clean m-ZrO2(-111), F atom (in C4F4; bonded to C; F-C 1.30 Å) of reacted hexafluorobutadiene (split into C4F4 (on O and Zr) and 2 × F (on Zr)), coverage = 0.75/nm2 by r2SCAN+rVV10 (remark: other products may be lower) => height above the topmost non-hydrogen atom of the adsorbate-free surface 2.4 Å
am-SiO2 with a surface OH concentration of 4.1 per nm², Cl atom (bonded to Nb; Cl-Nb 2.26 Å) of intact adsorbed NbCl5, coverage = 0.69/nm2 by r2SCAN+rVV10 (remark: one small patch, and a learned potential made the glass; the surface is metastable, as it has a lower form) => height above the topmost non-hydrogen atom of the adsorbate-free surface 4.4 Å
pristine iridium (111) substrate, Cl atom (bonded to Mo, and to Ir of the surface; Cl-Mo 2.57 Å, Cl-surface Ir 2.38 Å; one of 2 alike) of intact adsorbed MoOCl4, coverage = 0.98/nm2 by r2SCAN+rVV10 (remark: partly dissociated, with a bond stretched by over 18%; at best metastable, as a reacted form is lower) => height above the topmost non-hydrogen atom of the adsorbate-free surface 2.4 Å
pristine molybdenum (110) substrate, F atom (bonded to C, and to Mo of the surface; F-C 1.45 Å, F-surface Mo 2.34 Å; one of 2 alike) of intact adsorbed hexafluorobutadiene, coverage = 0.89/nm2 by r2SCAN+rVV10 (remark: at best metastable, as a reacted form is lower) => height above the topmost non-hydrogen atom of the adsorbate-free surface 2.3 Å